r²SCAN gives La₂NBr (space group P6₃/mmc) a volume of 23.4 Å³ per atom.

r²SCAN predicts that Ir₂Ni₃ (space group R-3m) has a root-mean-square Fermi velocity of 4.36 10⁵ m/s, a plasma frequency along a of 6.95 eV, a plasma frequency along b of 6.95 eV and a plasma frequency along c of 4.95 eV.